Computed values

AlAs (F-43m), Cd on Al's site at the antiphase boundary on (110), after sliding sideways from the ideal structure, charge -1 by r2SCAN -> distance between cadmium and its closest atom, for Cd on the site nearest the fault plane 2.511 Å, Cd nearest-neighbour distance far from the fault plane 2.593 Å